| compound | system | functional | lowest Wiberg bond order from Ge to the ligand's O | highest Wiberg bond order from Ge to the ligand's O | smallest Ge–O(hydroxide) Wiberg bond index (WBI) | largest Ge–O(hydroxo) Wiberg bond index |
|---|---|---|---|---|---|---|
| aqueous [Ge(HO2)2(OH)3]⁻ | trigonal bipyramidal, singlet, ligand bound by 2 O, protonated at O ×2; ligand, in any protonation state: peroxide | ωB97M-V/SMD//B3LYP-D4 with no outer waters | 0.52 | 0.53 | 0.69 | 0.70 |